Simulation summary

gaseous Mo(N2), name: (dinitrogen)molybdenum / ωB97M-V//ωB97X-D3(BJ) / Mo 5s share of the extra electron's orbital in the relaxed anion: 96 % / root-mean-square radius of the extra electron's orbital in the relaxed anion: 2.8 Å
gaseous Mo(PhEt), name: (ethylbenzene)molybdenum / ωB97M-V//ωB97X-D3(BJ) / Mo 5s share of the extra electron's orbital in the relaxed anion: 75 % / share of the extra electron's orbital in the relaxed anion that lies outside the free atoms' occupied shells: 21 % / root-mean-square radius of the extra electron's orbital in the relaxed anion: 3.0 Å
gaseous Mo(CO)2(PH3), name: dicarbonyl(phosphine)molybdenum / ωB97M-V//ωB97X-D3(BJ) / Mo 5s share of the extra electron's orbital in the relaxed anion: 55 % / Mo 4d share of the extra electron's orbital in the relaxed anion: 8 % / C 2p share of the extra electron's orbital in the relaxed anion: 5 % / C 2s share of the extra electron's orbital in the relaxed anion: 5 % / share of the extra electron's orbital in the relaxed anion that lies outside the free atoms' occupied shells: 21 % / root-mean-square radius of the extra electron's orbital in the relaxed anion: 2.5 Å
gaseous MoO(Me-amd), name: (N,N'-dimethylacetamidinato)oxomolybdenum / ωB97M-V//ωB97X-D3(BJ) (remark: a ground state's spin is unsure) / Mo 5s share of the extra electron's orbital in the relaxed anion: 52 % / Mo 4d share of the extra electron's orbital in the relaxed anion: 24 % / O 2p share of the extra electron's orbital in the relaxed anion: 7 % / share of the extra electron's orbital in the relaxed anion that lies outside the free atoms' occupied shells: 13 % / root-mean-square radius of the extra electron's orbital in the relaxed anion: 2.8 Å
gaseous MoOCl, name: chlorooxomolybdenum / ωB97M-V//ωB97X-D3(BJ) (remark: a ground state's spin is unsure) / Mo 5s share of the extra electron's orbital in the relaxed anion: 53 % / Mo 4d share of the extra electron's orbital in the relaxed anion: 38 % / O 2p share of the extra electron's orbital in the relaxed anion: 5 % / root-mean-square radius of the extra electron's orbital in the relaxed anion: 1.9 Å